Simulation summary

Within optB88-vdW//r2SCAN+rVV10, the reaction butanal → C4H7O* + H* (by C-H scission) on model native oxide of Cu: Cu2O(100), bridging OH coverage 5.6 per nm² (1.43 nm² cell) (remark: r2SCAN+rVV10 missed its lab check on barriers) is found to have an activation barrier from the adsorbed state of 1.58 eV and an apparent activation energy relative to the separated reactants of 0.82 eV.
Within r2SCAN ΔSCF on r2SCAN+rVV10 geometries, a Cl atom (bonded to Zr, and to Hf of the surface; Cl-Zr 2.66 Å, Cl-surface Hf 2.68 Å) of intact adsorbed ZrCl4 on amorphous HfO2 with a surface OH density of 6.7 nm⁻² (coverage 0.84 per nm²) (remark: its lab check passed, but had no case like this; one small patch, and a learned potential made the glass; a bond of the surface opens) is found to have a BE(Cl 2p3/2) relative to E_vac of the surface prior to adsorption (single-line experimental calibration) of 203.01 eV.
The reaction Si-Si + NH3 → Si-NH2 + H-Si of one molecule with one Si-Si bond in non-crystalline SiC hydrogenated to 42 at.% H (cell formula Si40C44H60) (at one 2.21 Å bond picked as typical, with the attacked Si bonded to 1 H, 2 C and 1 Si, and the leaving Si to 3 C and 1 Si at angles of 88°, 100° and 115° to the bond) was studied in r2SCAN+rVV10 (remark: barely checked against measurements; the glass is a bond-switching model; other bonds change too; probably about 0.2 eV too low, to judge by coupled cluster on molecules; the attacked bond doesn't fully break), where its ΔE‡ (relative to the separated gas molecule and glass) equals 2.88 eV and its E_act with respect to the molecule's most favorable state next to the bond equals 2.97 eV.
Within a mean-field microkinetic model on RPBE//rev-vdW-DF2 (worse than guessing on published processes), an ABC-type thermal ALD process (A = Rh(CH2CHCH2)(CO)2, B = SiH4, C = H2) for RhSi on Si-terminated RhSi(011) in the MnP structure (lattice constants b < a < c) (doses: 10 Pa for 2 s then 100 Pa for 10 s then 100 Pa for 10 s, with 5 s purges) (remark: this model missed its lab check; growth from the precursor alone may be false; the model has no sink for the precursor's carbon, so any that stays limits growth; no sign that the precursor is stable; a dose's limit may be the assumed depth at some temperatures) is found to have an upper temperature limit of the ALD window (scanned from 50 to 400 °C) of 250 °C.
The hydrogen-silicon pair (H_i–Si_N) in β-Si3N4 (charge -1, spin 1/2, on the N site with 3 Si at a mean 1.74 Å, about C1 symmetry, nucleus: Si with 4 N at 1.70 to 1.74 Å, 4.05 Å from the atom with the most spin) was studied in PBEsol on HSE06 geometries (remark: this charge is never the stable one; the isotropic part lacks core polarization), where its A_iso(²⁹Si) equals -20.7 MHz and its ²⁹Si anisotropic hyperfine parameter b (with A∥ = a + 2b) equals -0.82 MHz.
Within harmonic transition-state theory on optB88-vdW//rev-vdW-DF2, the loss of iodine from SiI2N(C(CH3)(NCH3))(CH3)* to yield SiIN(C(CH3)(NCH3))(CH3)* and I* on the Si-terminated (011) facet of IrSi (Miller indices for a unit cell with b < a < c) (remark: the same calculation in rev-vdW-DF2 missed its lab check on barriers; no saddle, as the path falls straight to the products) is found to have a log10 of the forward rate coefficient in s⁻¹ at 200 °C of 10.3, a log10 of the forward rate coefficient in s⁻¹ at 300 °C of 10.5, a log10 of the forward rate coefficient in s⁻¹ at 400 °C of 10.8 and a log10 kb (s⁻¹ per site, unit coverages) at 300 °C of 4.0.
neutral loss of OCH2CF3 on electron ionization of gaseous SiH3(OCH2CF3) (products: SiH3⁺ + OCH2CF3 + 2 e⁻) was studied in PBE0-D3(BJ)//ωB97X-D3(BJ) (remark: not checked against measurements), where its thermochemical reaction threshold ΔE(0 K) equals 12.69 eV.
Within transition-state theory on rev-vdW-DF2//r2SCAN+rVV10, the reaction AlMe2(OiPr) → AlMe(OiPr)* + Me* (AlMe2(OiPr) = isopropoxodimethylaluminium) at a full inhibitor layer of butanethiol (bound by BuSH → C4H9S* + ½ H2; 5.7 per nm²), less one molecule per cell, on clean Ru(0001) (1.57 nm² cell, gas at 10 Pa) (remark: not checked against measurements; from a constrained structure, not a true saddle; the product can fall back, so it assumes a further step that takes 1 s; the top may be a constrained point on the way into the layer; with estimated vibrations) is found to have a log10 of the net rate per site in s⁻¹ at 150 °C, ignoring competing reactions of -2.6, a log10 of the net rate per site in s⁻¹ at 250 °C, ignoring competing reactions of -5.1 and a log10 of the net rate per site in s⁻¹ at 350 °C, ignoring competing reactions of -6.7.
the Σ5 (310)[001] symmetric tilt grain boundary in rock-salt TaC was studied in GGA-PBEsol (remark: not checked against measurements), where its separation work equals 2.51 J m-2.
Within PBEsol (partly with r2SCAN force constants) + T-matrix and Boltzmann transport, a gold dopant on a silicon site (Au_Si) in 4H-SiC (4H polytype, hexagonal (h) Si site, neutral, 3 unpaired electrons, 1e20 defects/cm³, averaged over directions) (remark: the same calculation in r2SCAN missed its lab check; leaves out scattering by the defect's spin or reorientation; from a small supercell, whose images affect the defect strongly) is found to have a reduction in lattice thermal conductivity at room temperature of 69 % and an increase in thermal resistivity at room temperature of 5.3 m K/kW.
the gas-phase dissociative electron attachment e⁻ + GaMe(AsH3) → Ga(AsH3)⁻ + CH3 was studied in CCSD(T)//ωB97X-D3(BJ) (remark: not checked against measurements), where its thermochemical reaction threshold ΔE(0 K) equals 2.22 eV.
The hydrogen-carbon pair (H_i–C_Ge) in diamond-cubic Ge (at the measured lattice, charge -1, atom: C with 1 H at 1.10 Å and 3 Ge at 2.05 Å, part of the defect) was studied in r2SCAN meta-GGA, where its QTAIM atomic charge of C in the ground state equals -0.93 e.
Within r2SCAN meta-GGA, orthorhombic NiSi (space group Pnma, #62) (MnP-type structure, axes b < a < c, in compression along [100], other stresses relaxed) is found to have a change in volume when compressed to 0.8% strain of -0.3 %, a change in volume when compressed to 2% strain of -0.7 %, a change in volume when compressed to 4% strain of -1.3 %, a change in volume when compressed to 6% strain of -2.1 %, a change in volume when compressed to 8% strain of -2.9 % and a change in volume when compressed to 10% strain of -3.5 %.
the Ge vacancy in free-standing puckered monolayer GeSe was studied in rev-vdW-DF2, where its stable defect charge q (EF = midgap) equals -1 e.
Within rev-vdW-DF2, the reaction Ir(acac)(CO)2(g) + N2H4(g) → Ir(s) + 1/2 C2H4(g) + 2 HCN(g) + 4 CO(g) + 7/2 H2(g) (acac: acetylacetonate) (remark: this method missed its lab check, putting depositions too far uphill) is found to have a reaction energy from total electronic energies of 6.97 eV, a free energy of reaction, ΔGr, at 200 °C and a partial pressure of 1 bar for each gas of 0.33 eV, a free energy of reaction, ΔGr, at 300 °C and a partial pressure of 1 bar for each gas of -0.80 eV and a free energy of reaction, ΔGr, at 400 °C and a partial pressure of 1 bar for each gas of -1.94 eV.
the aqueous cleavage of the Si-N bond of Si(SiH3)2(NH2)-NHSiH3 (a cluster model of silicon-rich nitride) by acid hydrolysis with H3O⁺ (3 further explicit waters, etchant at 1 mol/L, associative path) was studied in PBE0-D3(BJ)/SMD//B3LYP-D4 (remark: this method missed its lab check), where its Gibbs free energy of the reactant complex relative to the separated reactants at 25 °C equals -11.1 kJ mol⁻¹, its Gibbs free energy of the first transition state (Si-O bond formation and H transfer) relative to the separated reactants at 25 °C equals 9.3 kJ mol⁻¹, its relative Gibbs energy of intermediate 1 (adduct, 25 °C, separated reactants = 0) equals 7.9 kJ mol⁻¹, its TS2 free energy vs. free reactants (2 H transfers, 25 °C) equals 17.0 kJ mol⁻¹, its ΔG(separated reactants → adduct Int2) at 25 °C equals -27.1 kJ mol⁻¹ and its Gibbs free energy of the product complex relative to the separated reactants at 25 °C equals -27.2 kJ mol⁻¹.